Compound & Space group & Functional & Remark & Result \\
\hline
ZrTeSe2S2 & P-1 & PET-MAD-S 1.6+D3(BJ) (machine-learned potential) & - & shear modulus (Hill average) 18.22 GPa; Young's modulus (Hill average) 45.37 GPa; Poisson's ratio (Hill average) 0.245 \\
Cd2Sn2As2BiSb & C2 & PET-MAD-S 1.6 (machine-learned potential) & - & shear modulus (Hill average) 19.39 GPa; Young's modulus (Hill average) 50.83 GPa; highest zone-centre vibration of the computed cell 203.6 cm⁻¹; energy of mixing from CdSnAsSb and CdSnAsBi in the I212121 structure 1.477 meV/atom; Poisson's ratio (Hill average) 0.311; longitudinal speed of sound in a polycrystal 3.404 km/s \\
Rb2SF4Br2 & I4/mmm & SevenNet-l3i5 (machine-learned potential) & - & shear modulus (Hill average) 3.90 GPa; Young's modulus (Hill average) 10.63 GPa; elastic constant C11 24.88 GPa; elastic constant C12 5.59 GPa; elastic constant C13 9.39 GPa; elastic constant C33 17.98 GPa \\
PbOs2Ti & Fm-3m & PET-MAD-S 1.6 (machine-learned potential) & - & shear modulus (Hill average) 113.7 GPa; Young's modulus (Hill average) 286.8 GPa; elastic constant C11 352.9 GPa; elastic constant C12 124.4 GPa; elastic constant C44 113.3 GPa; Poisson's ratio (Hill average) 0.262 \\
Al6Zn2Cu & P-62m & MACE-MPA-0 (machine-learned potential) & - & shear modulus (Hill average) 9.16 GPa; Young's modulus (Hill average) 25.67 GPa; elastic constant C11 99.14 GPa; elastic constant C12 52.66 GPa; elastic constant C13 62.18 GPa; elastic constant C33 51.81 GPa \\
Hf2BaAs2 & I4/mmm & PET-MAD-S 1.6 (machine-learned potential) & - & shear modulus (Hill average) 27.60 GPa; Young's modulus (Hill average) 71.88 GPa; elastic constant C11 98.18 GPa; elastic constant C12 55.00 GPa; elastic constant C13 38.22 GPa; elastic constant C33 89.30 GPa \\
Al2PtMo & P4/mmm & PET-MAD-S 1.6 (machine-learned potential) & doubtful: it relaxed to a cell whose proportions differ from the given one's by over 8% & shear modulus (Hill average) 74.32 GPa; Young's modulus (Hill average) 196.2 GPa; elastic constant C11 254.3 GPa; elastic constant C12 182.9 GPa; elastic constant C13 140.6 GPa; elastic constant C33 216.7 GPa \\
AlGa2In2As4P & Cm & MACE-MPA-0+D3(BJ) (machine-learned potential) & - & shear modulus (Hill average) 28.36 GPa; Young's modulus (Hill average) 74.81 GPa; highest zone-centre vibration of the computed cell 348.6 cm⁻¹; energy of mixing from In2Ga2AlP5 and In2Ga2AlAs5 in the Imm2 structure 2.993 meV/atom; Poisson's ratio (Hill average) 0.319; Vickers hardness (empirical estimate) 4.282 GPa \\